{"compound": "Ru₂CuNiAl₄", "space_group": "P4mm, no. 99", "method": "DFT (r2SCAN)", "formation enthalpy [eV atom⁻¹]": -0.6}
{"compound": "Mn₃Ni₇", "space_group": "C2/m, no. 12", "method": "DFT-PBEsol", "remark": "not the ground state", "formation enthalpy [eV atom⁻¹]": 0.0}